formula; symmetry; case; functional; enthalpy of formation [eV/atom]
Bi3IrO7; Cmcm; -; DFT-r2SCAN; -1.1
Lu2Ti0.7Sn1.3O7; Fd-3m; random-alloy phase; DFT-r2SCAN; -3.1